DFT results

MACE-MPA-0 (machine-learned potential) run on O2SbTi3 (space group P-3m1) finished: volume = 12.7 Å³/atom
DFT-PBEsol run on SnSi7C2Ge6 (space group R3m), -1.6% biaxial strain in the (0001) plane finished: volume = 18.6 Å³/atom